Computed values

## splitting of chemisorbed HCl into chlorine and hydrogen adatoms on Mo(110) pre-covered by chlorine at 8.0 atoms/nm², 1.12 nm² cell
harmonic transition-state theory on rev-vdW-DF2 results
remark: this method missed its lab check on clean surfaces' barriers; the layer rearranges into a higher form than its reference, and a lower one may exist; the saddle is mainly another motion than the bond's breaking
200 °C forward rate constant, log10(k/s⁻¹): 7.5
300 °C forward rate constant, log10(k/s⁻¹): 8.2
400 °C forward rate constant, log10(k/s⁻¹): 8.7
log10 of the reverse reaction rate per site in s⁻¹ at unit coverages and 300 °C: -1.6

## breakdown of CCHCH2CCCHCHC already adsorbed on iridium (111) into CCH2CHC* and CCHCHC*
harmonic transition-state theory on rev-vdW-DF2 results
remark: this method missed its lab check on barriers
200 °C forward rate constant, log10(k/s⁻¹): -2.2
300 °C forward rate constant, log10(k/s⁻¹): 0.5
400 °C forward rate constant, log10(k/s⁻¹): 2.4
log10 of the reverse reaction rate per site in s⁻¹ at unit coverages and 300 °C: -0.3

## SiBrN(CH3)2* → SiN(CH3)2* + Br* on the Si-terminated tetragonal MoSi2(112) surface
harmonic transition-state theory on RPBE//rev-vdW-DF2 results
200 °C forward rate constant, log10(k/s⁻¹): 9.9
300 °C forward rate constant, log10(k/s⁻¹): 10.3
400 °C forward rate constant, log10(k/s⁻¹): 10.7
log10 of the reverse reaction rate per site in s⁻¹ at unit coverages and 300 °C: 7.8

## elementary step NiCl2(ads) + H(ads) → NiCl(ads) + HCl(ads) on the Si-terminated (111) surface of NiSi2
harmonic transition-state theory on r²SCAN+rVV10//rev-vdW-DF2 results
remark: the same calculation in rev-vdW-DF2 missed its lab check on barriers
log10 of the forward rate constant in s⁻¹ at 200 °C, per site at unit coverages: -4.9
log10 of the forward rate constant in s⁻¹ at 300 °C, per site at unit coverages: -1.7
log10 of the forward rate constant in s⁻¹ at 400 °C, per site at unit coverages: 0.6
log10 of the reverse reaction rate per site in s⁻¹ at unit coverages and 300 °C: 1.5

## reaction RhO(cod)* → Rh(cod)* + O* on Rh(111), cod: 1,5-cyclooctadiene
harmonic transition-state theory on RPBE//rev-vdW-DF2 results
200 °C forward rate constant, log10(k/s⁻¹): 12.3
300 °C forward rate constant, log10(k/s⁻¹): 12.4
400 °C forward rate constant, log10(k/s⁻¹): 12.4
log10 of the reverse reaction rate per site in s⁻¹ at unit coverages and 300 °C: 10.3

## reaction Al(C2H5)2(acac)* → Al(C2H5)2* + acac* on Al-terminated θ-CuAl2(001), acac: acetylacetonate
harmonic transition-state theory on optB88-vdW//rev-vdW-DF2 results
remark: the same calculation in rev-vdW-DF2 missed its lab check on barriers; the surface itself rearranges; DFT didn't follow the whole path
200 °C forward rate constant, log10(k/s⁻¹): 3.0
300 °C forward rate constant, log10(k/s⁻¹): 4.9
400 °C forward rate constant, log10(k/s⁻¹): 6.2
log10 of the reverse reaction rate per site in s⁻¹ at unit coverages and 300 °C: 9.2
log₁₀ of the surface reaction probability per collision from the gas phase at 300 °C: 0.0

## dissociation of adsorbed CHNH into adsorbed HCN and H on Ru(0001)
harmonic transition-state theory on rev-vdW-DF2 results
remark: this method missed its lab check on barriers
200 °C forward rate constant, log10(k/s⁻¹): 1.8
300 °C forward rate constant, log10(k/s⁻¹): 3.9
400 °C forward rate constant, log10(k/s⁻¹): 5.3
log10 of the reverse reaction rate per site in s⁻¹ at unit coverages and 300 °C: 1.8

## the reaction SiBr3CH3* → SiBr2CH3* + Br* on Si-terminated C54-TiSi2(111)
harmonic transition-state theory on rev-vdW-DF2 results
remark: this method missed its lab check on barriers
200 °C forward rate constant, log10(k/s⁻¹): 7.6
300 °C forward rate constant, log10(k/s⁻¹): 8.5
400 °C forward rate constant, log10(k/s⁻¹): 9.1
log10 of the reverse reaction rate per site in s⁻¹ at unit coverages and 300 °C: 1.4
log₁₀ of the surface reaction probability per collision from the gas phase at 300 °C: -4.7

## dissociation of adsorbed HCHO into adsorbed HCO and H on Co(0001)
harmonic transition-state theory on rev-vdW-DF2 results
remark: this method missed its lab check on barriers
200 °C forward rate constant, log10(k/s⁻¹): 12.0
300 °C forward rate constant, log10(k/s⁻¹): 12.2
400 °C forward rate constant, log10(k/s⁻¹): 12.3
log10 of the reverse reaction rate per site in s⁻¹ at unit coverages and 300 °C: 8.9
log₁₀ of the surface reaction probability per collision from the gas phase at 300 °C: 0.0

## dissociation of adsorbed SiBr3CH3 into adsorbed SiBr2CH3 and Br on W(110)
harmonic transition-state theory on rev-vdW-DF2 results
remark: this method missed its lab check on barriers
200 °C forward rate constant, log10(k/s⁻¹): 12.3
300 °C forward rate constant, log10(k/s⁻¹): 12.4
400 °C forward rate constant, log10(k/s⁻¹): 12.5
log10 of the reverse reaction rate per site in s⁻¹ at unit coverages and 300 °C: -10.6
log₁₀ of the surface reaction probability per collision from the gas phase at 300 °C: 0.0

## reaction AlH(Cp)* → AlH* + (Cp)* on Al-terminated Al3Ta(110)
harmonic transition-state theory on r²SCAN+rVV10//rev-vdW-DF2 results
remark: the same calculation in rev-vdW-DF2 missed its lab check on barriers; the saddle has no imaginary mode on a rigid slab
200 °C forward rate constant, log10(k/s⁻¹): 4.7
300 °C forward rate constant, log10(k/s⁻¹): 6.1
400 °C forward rate constant, log10(k/s⁻¹): 7.1
log10 of the reverse reaction rate per site in s⁻¹ at unit coverages and 300 °C: 12.4

## Ti(CH3)Cl2* → TiCl2* + CH3* step on the Al-terminated (110) facet of γ-TiAl
harmonic transition-state theory on r²SCAN+rVV10//rev-vdW-DF2 results
remark: the same calculation in rev-vdW-DF2 missed its lab check on barriers; the energy of spin polarization is rev-vdW-DF2's; the saddle has no imaginary mode on a rigid slab; the saddle is mainly another motion than the bond's breaking; the slab's lower magnetic state isn't used
200 °C forward rate constant, log10(k/s⁻¹): 5.4
300 °C forward rate constant, log10(k/s⁻¹): 6.7
400 °C forward rate constant, log10(k/s⁻¹): 7.7
log10 of the reverse reaction rate per site in s⁻¹ at unit coverages and 300 °C: 8.5